Simulation summary

- amorphous SiO2 bearing 4.1 silicon-bound CH3 groups per square nanometer, surface Si atom (bonded to 2 O and 2 C; 1.8 Å below the surface's top heavy atom): r2SCAN on r2SCAN+rVV10 geometries (remark: one small patch, and a learned potential made the glass) net Bader charge of the silicon atom in the ground state 3.02 e, Bader charge of Si with the core hole (hole charge included) 2.58 e
- bare ruthenium(0001), TaCl5 adsorbed on a full inhibitor layer of aniline (bound by aniline → C6H6N* + ½ H2; 1.9 per nm²), less one molecule per cell,, supercell area of 1.57 nm²: optB88-vdW//r2SCAN+rVV10 (remark: not checked against measurements) ΔE_ads for the molecularly adsorbed state (negative = stable) -3.51 eV
- wurtzite GaN in P63mc, Ga on N's site, net spin 3 μB at charge +1 and 2 μB at charge 0: HSE06 (remark: such values missed their lab check) luminescence band width at 0 K for capture of a hole by the defect with charge 0 0.38 eV
- clean RuAl(110) surface, I atom (bonded to 2 Ru of the surface) of reacted HI (split into I (on Ru) and H (on Ru)), adsorbate coverage of 1.00 per nm²: RPBE ΔSCF on r2SCAN+rVV10 geometries (remark: not checked against measurements; other products may be lower) chemical shift of the iodine 3d5/2 binding energy relative to iodine bonded to hydrogen in HI vapour, corrected by adding the work function of the adsorbate-free surface -3.41 eV
- clean NiAl(110) surface, O atom (bonded to C) of intact adsorbed CO, adsorbate coverage of 1.08 per nm²: RPBE ΔSCF on r2SCAN+rVV10 geometries (remark: not checked against measurements) chemical shift of the oxygen 1s binding energy relative to oxygen bonded to carbon in CO vapour, corrected by adding the work function of the adsorbate-free surface -5.59 eV
- Cl-loss channel forming ZrCl(NH2)2⁻ in DEA to gaseous ZrCl2(NH2)2: r2SCAN-D4//ωB97X-D3(BJ) (remark: not checked against measurements) E_th (thermochemical, 0 K) 4.79 eV
- gas-phase dissociative ionization e⁻ + Cp → C5H4⁺ (SMILES [C]1C=CC=C1) + H + 2 e⁻, parent molecule: cyclopentadienyl radical: CCSD(T)//ωB97X-D3(BJ) (remark: not checked against measurements) E_th (thermochemical, 0 K) 13.45 eV
- hydroxylated α-Al2O3(0001), with 15.3 bridging OH per nm², ordered monolayer of the silanetriol C11H26O4Si (O-H* + R-Si(OH)3 → O-Si(OH)2R* + H2O, R = 11-hydroxyundecyl), 3.41 molecules per nm², 2 per cell: BEEF-vdW on rev-vdW-DF2 geometries (remark: this kind of calculation missed its lab check; such changes were mostly too negative; the silanes aren't cross-linked) vacuum level shift ΔE_vac on coating, excluding band bending 1.80 eV
- hydrogen-passivated silicon (001) surface with 2×1 periodicity, reaction GaCl3(g) + H* → GaCl2* + HCl(g) (exchange with a surface group; the two bonds swap partners) at a surface Si atom, surface supercell of 2.36 nm²: transition-state theory on HSE06-D3(BJ)//r2SCAN+rVV10 (remark: not checked against measurements) log10 r (r in s⁻¹ per free site), from the gas phase at 1 Torr and 400 °C -1.0, log10 r (r in s⁻¹ per free site), from the gas phase at 1 Torr and 600 °C -0.1, log10 r (r in s⁻¹ per free site), from the gas phase at 1 Torr and 800 °C 0.4, log10 r (r in s⁻¹ per free site), from the gas phase at 1 Torr and 1000 °C 0.8, log₁₀ of the first-order rate constant for reaction from the adsorbed state, in s⁻¹, at 400 °C 4.5, log₁₀ of the first-order rate constant for reaction from the adsorbed state, in s⁻¹, at 600 °C 6.5
- MnCl2(10-14), reaction Mn* + 2 Cl* + CH4(g) → Mn vacancy + MnCl(CH3)(g) + HCl(g) at a top Mn atom (originally bonded to 5 Cl), 1.58 nm² cell: HSE06-D3(BJ)//r2SCAN+rVV10 (remark: r2SCAN+rVV10 missed its lab check on which materials etch) overall reaction energy per removed atom 5.05 eV
- the reaction SiHCl* → SiCl* + H* on Si-terminated ZrSi2(021) (axes c < a < b): RPBE//rev-vdW-DF2 (remark: not checked against measurements) reaction energy for separately adsorbed reactants and products -0.62 eV
- O_i in an m-HfO2(010) stack between TiN(001) electrodes with 3.7 O/nm² in excess, interface 1, 2.3 Å on the electrode side, density per area 9.4×10¹³ cm⁻²: PBEsol (remark: one site in one model; the defect moves or rebonds away from this site; not checked against measurements) defect formation energy, E_F set by the metal electrode, μ from the total energy of the O2 molecule 0.60 eV
- clean m-HfO2(-111), surface Hf atom (bonded to 6 O, and to C of the adsorbate; 1.4 Å below the adsorbate-free surface's top heavy atom) beside intact adsorbed Ru(EtCp)2, adsorbate coverage of 0.76 per nm²: r2SCAN+rVV10 shortest Hf–O bond 2.07 Å, Hf-O bond length (max) 2.15 Å, bond length between surface Hf and adsorbate C 2.91 Å
- O interstitial in a metal–insulator–metal stack of amorphous SiO2 with Pt(111) electrodes, 1.0 Å from the outermost atomic plane of the electrode at interface 2, 9.9×10¹³ cm⁻²: HSE06 (remark: one site in one model; run without spin; only its sign was checked against measurements) change in electron barrier height, ΔΦ_B,n (positive = higher EWF) 0.13 eV
- P42/nmc-phase ZrO2 with 6.25% Al and 3.12% Ge cation substitution, compensated by vacancies on 1.56% of the O sites, unstressed, disorder represented by a single Zr29Al2GeO63 quasirandom cell: LDA (remark: the same calculation in r2SCAN+rVV10 missed its lab check; the polar phase is strongly distorted) energy relative to the polar o-phase (Pca2_1) -31.1 meV per formula unit
- 4H-silicon carbide, boron incorporated on the carbon sublattice, quasicubic carbon position in the 4H lattice, uncharged, 1 unpaired e⁻, defect conc. 1 x 10^20 cm^-3: HSE06 (partly with r2SCAN force constants) + T-matrix and Boltzmann transport (remark: the same calculation in r2SCAN missed its lab check; leaves out scattering by the defect's spin or reorientation; rough, as its electronic state depends on the k-points; the force constants are rough) defect contribution to the mean phonon scattering rate at 2 THz 1.5 ns⁻¹, defect contribution to the mean phonon scattering rate at 3 THz 10 ns⁻¹, defect contribution to the mean phonon scattering rate at 4 THz 50 ns⁻¹, defect contribution to the mean phonon scattering rate at 6 THz 170 ns⁻¹, defect contribution to the mean phonon scattering rate at 8 THz 110 ns⁻¹, defect contribution to the mean phonon scattering rate at 12 THz 79 ns⁻¹